Calculated properties

Tl2AgIrCl6 (P-3m1); PET-OMat-S (machine-learned potential) (remark: without LO-TO splitting); top optical phonon: 305 cm⁻¹
Ga3AlN2P2 (Cm); HISS+SOC; computed smallest direct gap: 1.429 eV
Ga2AlSbAs2 (Cm); r2SCAN; bulk modulus: 66 GPa
GaAlPSb (P3m1); PET-OMat-S (machine-learned potential); shear modulus (Hill average): 31.22 GPa; Young's modulus (Hill average): 79.43 GPa; elastic constant C11: 106.4 GPa; elastic constant C12: 40.46 GPa; elastic constant C13: 26.74 GPa; elastic constant C33: 122.2 GPa
NbPtCu4 (F-43m), (110)-plane biaxial strain: -1.6%; r2SCAN; density: 11.89 g/cm³; mean distance to the nearest neighbour: 2.491 Å; shortest distance from Pt to its first shell of neighbours: 2.758 Å; longest distance from Pt to its first shell of neighbours: 2.945 Å; strain normal to the (110) plane: 1.470 %
CuZnHgBTe4 (I-4); MACE-MPA-0 (machine-learned potential); energy of formation: -0.07 eV per atom
YPd (Cmcm); r2SCAN; density of states within about 0.2 eV of the Fermi level: 0.641 states/eV per atom
NbTaW2Mo4 (P4/mmm); PBEsol (remark: without LO-TO splitting); top optical phonon: 260 cm⁻¹
Hf2TiSe4Te2 (P3m1); LDA (remark: doubtful: it includes the strain energy of another functional's geometry); energy of formation: -1.09 eV per atom
KRbAuBr3I (Pm); HSE06; computed band gap: 0.00 eV
YSc3S6 (Cm); r2SCAN+D3(BJ); hole mass (harmonic mean over directions): 0.952 m_e; highest zone-centre vibration of the computed cell: 355.8 cm⁻¹; energy of mixing from Sc2S3 and Y2S3 in the P-3m1 structure: 15.88 meV/atom
Ga2PbTe4 (C2/m); PBEsol (remark: without LO-TO splitting); top optical phonon: 234 cm⁻¹
CsRbTe (P42/mmc); RS-DDH; computed smallest direct gap: 3.510 eV
BaYIn2 (P4/mmm); HSE06; density of states within about 0.2 eV of the Fermi level: 0.543 states/eV per atom; mean Fermi velocity: 5.519 10⁵ m/s; shear modulus (Hill average): 21.22 GPa; Young's modulus (Hill average): 53.65 GPa; elastic constant C11: 48.20 GPa; elastic constant C12: 34.65 GPa
ZrPd2P2 (P-3m1); r2SCAN; lattice constant a: 3.902 Å; lattice constant c: 6.278 Å; density: 7.342 g/cm³; mean distance to the nearest neighbour: 2.439 Å
CsRb3TeHI (Imm2); PBEsol+D3; computed smallest direct gap: 2.165 eV
Fe9Zn2Cd (Cmmm); TM (remark: doubtful: it includes the strain energy of another functional's geometry); energy of mixing from Fe3Zn and Fe3Cd in the P4/mmm structure: 55.36 meV/atom
CdBe2S2Se (Imm2); r2SCAN; energy of formation: -0.97 eV per atom
MgZrIrGa (F-43m); PBEsol; hole mass (harmonic mean over directions): 0.540 m_e; shear modulus (Hill average): 52.54 GPa; Young's modulus (Hill average): 141.2 GPa; elastic constant C11: 176.9 GPa; elastic constant C12: 138.2 GPa
Zr4Ta4SiGe3 (Amm2); LDA; density of states within about 0.4 eV of the Fermi level: 0.513 states/eV per atom
LaCd2HgSi (I4mm); r2SCAN; density of states within about 0.2 eV of the Fermi level: 0.258 states/eV per atom
BeZnS2 (Pmn21); HSE06; computed band gap: 3.91 eV
RbKNa2MgZn3P4 (Cm); r2SCAN; volume: 22.6 Å³ per atom
NiSnSeS2 (C2/m); r2SCAN+rVV10; volume: 23.2 Å³ per atom